{"formula": "(11-20)-oriented ordered Mg0.75Zn0.25O surface", "sg": "#166", "case": "6.0 Å film", "xc": "GGA-PBE", "ionization potential [eV]": 4.83}
{"formula": "galena (lead monosulfide)", "sg": "#225", "case": "(001) surface plane, 12.0 Å film", "measured": "PbS (Fm-3m): ionisation energy 5 eV (photoemission threshold)", "xc": "HSEsol", "ionization potential [eV]": 4.91}